First-principles data

compound; system; theory; remark; reactive adsorption energy from the gas (negative if exothermic) [eV]
AlEt3 adsorbed on amorphous SiO2 with 4.1 OH per nm²; coverage 0.69 per nm², reacted: split into AlC4H10 (on O) and C2H5 (on Si), 1 Al-C bond opened; r²SCAN+rVV10; "this method missed its lab check; one small patch, and a learned potential made the glass; counts from the monomer, though the vapour can be largely dimers; the surface is metastable, as it has a lower form; other products may be lower"; -1.88
SF4/(2×2)-O/Ru(0001) with a quarter monolayer of hcp-site O; coverage 0.99 per nm², reacted: split into SF3 (on Ru) and F (on Ru), 1 S-F bond opened; vdW-DF2; "not checked against measurements; other products may be lower"; -1.05
N2O/TiN(100) adsorption system with a bare substrate; coverage 0.86 per nm², reacted: split into N2 (on Ti) and O (on Ti), 1 N-O bond opened; r²SCAN+rVV10; "this method missed its lab check; other products may be lower"; -4.28
atomic H adsorbed on Si(111), with one Cl on each top Si atom; coverage 0.87 per nm², reacted: HCl (with Cl from the surface, unbound); rev-vdW-DF2//r²SCAN+rVV10; "not checked against measurements; other products may be lower"; -0.77
CF2 on the fully Si–H terminated 4H-SiC(0001) surface; coverage 1.02 per nm², reacted: CHF2 (with H from the surface, on Si); RPBE-D3//r²SCAN+rVV10; "not checked against measurements; other products may be lower"; -2.21
BuSH adsorbed on bare Mo(110); coverage 0.89 per nm², reacted: split into C4H9S (on Mo) and H (on Mo), 1 S-H bond opened; r²SCAN+rVV10; "this method missed its lab check; other products may be lower"; -3.80
amorphous HfO2 bearing 6.7 OH per nm², with adsorbed HF; coverage 0.84 per nm², reacted: split into F (on Hf) and H (on O), 1 F-H bond opened; rev-vdW-DF2//r²SCAN+rVV10; "not checked against measurements; one small patch, and a learned potential made the glass; other products may be lower"; -1.37
Ta(NMe2)5 adsorbed on β-Si3N4(0001) with 6.0 OH and 6.0 NH per nm²; coverage 0.67 per nm², reacted: TaC10H31N5 (with H from the surface, unbound); ωB97M-V//r²SCAN+rVV10; "not checked against measurements; the surface is metastable, as it has a lower form; other products may be lower"; -1.31
HfCp2Me2 adsorbed on bare Cu2O(111); coverage 0.81 per nm², reacted: split into HfC11H13 (on Cu and O) and CH3 (on Cu), 1 Hf-C bond opened; rev-vdW-DF2//r²SCAN+rVV10; "not checked against measurements; the surface is metastable, as it has a lower form; other products may be lower"; -2.51
HfCp2Cl2 adsorbed on hydroxylated monoclinic ZrO2(-111), with 4.5 bridging OH per nm²; coverage 0.75 per nm², reacted: split into HfC10H10Cl (on O) and Cl (on Zr), 1 Hf-Cl bond opened; RPBE-D3//r²SCAN+rVV10; "not checked against measurements; other products may be lower"; -1.73
GaMe3 adsorbed on Ir(111), with a quarter layer of O in fcc hollows (2×2); coverage 0.98 per nm², reacted: split into GaCH3 (on Ir) and 2 × CH3 (on Ir), 2 Ga-C bonds opened; vdW-DF2; "not checked against measurements; other products may be lower"; -2.03
TaCl5 adsorbed on bare β-Ga2O3(010); coverage 0.73 per nm², reacted: split into TaCl4 (on Ga and O) and Cl (on Ga), 1 Ta-Cl bond opened; RPBE-D3//r²SCAN+rVV10; "not checked against measurements; the surface is metastable, as it has a lower form; other products may be lower"; -4.12
SiH2Cl2/RuAl(110) adsorption system with a bare substrate; coverage 1.00 per nm², reacted: split into SiCl (on Ru), 2 × H (on Ru) and Cl (on Al and Ru), 2 Si-H and 1 Si-Cl bonds opened; rev-vdW-DF2; "the same calculation in r2SCAN+rVV10 missed its lab check; other products may be lower"; -4.01
InEt3 adsorbed on hydroxylated wurtzite ZnO(0001), with 5.6 bridging OH per nm²; coverage 0.92 per nm², reacted: split into InC4H10 (on O) and C2H5 (on Zn), 1 In-C bond opened; r²SCAN+rVV10; "not checked against measurements; the slab has an unscreened polarization field; other products may be lower"; -2.49
SiCl2 on an otherwise clean Rh(111) surface; coverage 1.01 per nm², reacted: split into SiCl (on Rh) and Cl (on Rh), 1 Si-Cl bond opened; r²SCAN+rVV10; "this method missed its lab check; other products may be lower"; -4.59
SiMe2(NMe2)2 adsorbed on bare θ-TaN(0001), ending in Ta; coverage 1.12 per nm², reacted: split into SiC4H12N (on Ta) and C2H6N (on Ta), 1 Si-N bond opened; r²SCAN+rVV10; "this method missed its lab check; the surface is metastable, as it has a lower form; other products may be lower"; -3.48